Calculated properties

With MACE-MPA-0 (machine-learned potential), we obtain for cubic dicadmium stannate a total energy with respect to the Imma structure of 104.1 meV per atom.